First-principles data

Q: What does PET-OMAD-S (machine-learned potential) give for tetragonal Cs2GaCl5 (cesium gallium chloride) (No. 107)?
A: The V/N is 33 A^3/atom.

Q: What does revM11 give for orthorhombic Cd2PtO4 (cadmium platinum oxide) (No. 55)?
A: The calculated band-gap energy is 7.9 eV.

Q: What does TASK give for trigonal C1 Mo1 N1 Ti1 (No. 157) (using the HfMoCN cell parameters)?
A: The calculated band-gap energy is 0.0 eV.

Task: estimate the PBEsol result for triclinic B2 Ba2 Ca1 O2 Se4 (No. 2).
Answer: formation energy -1.8 eV per atom